First-principles data

| formula | method | remark | log10 of an upper bound on the rate constant in s⁻¹ (300 °C, in 100 Pa of N2) |
|---|---|---|---|
| the gas-phase reaction SiBr2I2 → SiBrI2 + Br | a collision-limit estimate on CCSD(T)//PBE0-D3(BJ) with Lindemann falloff | not checked against measurements | -15.7 |